LiAlCl4 [P21/c] by PBE0 → width of the voltage window against Li 2.54 V